DFT results

ordered Sn0.75Si0.75Ge0.5C (Cm), (001)-plane biaxial strain: +3%, cell clamped out of plane
functional: PET-OMAD-S (machine-learned potential)
E_strained − E_unstrained: 23.11 meV atom⁻¹
avg. in-plane stress (+ = tension): 7.106 GPa

MgZnO2 (P3m1), +1.6% biaxial strain in the (0001) plane, other dimensions held
functional: PET-MAD-S 1.6 (machine-learned potential)
E_strained − E_unstrained: 5.730 meV atom⁻¹
avg. in-plane stress (+ = tension): 4.746 GPa

In4GaAlN6 (Cm), +2% strain along the [001] axis, no transverse cell relaxation
functional: revPBE
E_strained − E_unstrained: 3.909 meV atom⁻¹
uniaxial tensile stress (negative in compression): 4.200 GPa

BCTSe (Ama2), (001) in-plane biaxial strain of -3%
functional: MACE-MPA-0 (machine-learned potential)
E_strained − E_unstrained: 10.63 meV atom⁻¹
avg. in-plane stress (+ = tension): -2.171 GPa